Calculations on BePbSb2 (I-42d) (-1% biaxial strain in the (100) plane) with r2SCAN-L yield a DOS within ~0.2 eV of E_F of 0.120 states/eV per atom, an E_strained − E_unstrained of 1.261 meV per atom and a mean in-plane stress (negative in compression) of -0.701 GPa. Calculations on InGa3P2Sb2 (No. 6) with r2SCAN yield a cell volume per atom of 26 A^3/atom.